{"compound": "gaseous SeF6", "system": "name: selenium hexafluoride", "method": "ωB97M-V//ωB97X-D3(BJ)", "F 2p share of the extra electron's orbital in the relaxed anion [%]": 64, "Se 4s share of the extra electron's orbital in the relaxed anion [%]": 33, "root-mean-square radius of the extra electron's orbital in the relaxed anion [Å]": 1.8}
{"compound": "gaseous SbF4", "system": "name: antimony tetrafluoride", "method": "ωB97M-V//ωB97X-D3(BJ)", "F 2p share of the extra electron's orbital in the relaxed anion [%]": 49, "Sb 5s share of the extra electron's orbital in the relaxed anion [%]": 30, "Sb 5p share of the extra electron's orbital in the relaxed anion [%]": 18, "root-mean-square radius of the extra electron's orbital in the relaxed anion [Å]": 1.9}
{"compound": "gaseous ClF5", "system": "name: chlorine pentafluoride", "method": "ωB97M-V//ωB97X-D3(BJ)", "F 2p share of the extra electron's orbital in the relaxed anion [%]": 81, "Cl 3p share of the extra electron's orbital in the relaxed anion [%]": 16, "root-mean-square radius of the extra electron's orbital in the relaxed anion [Å]": 1.3}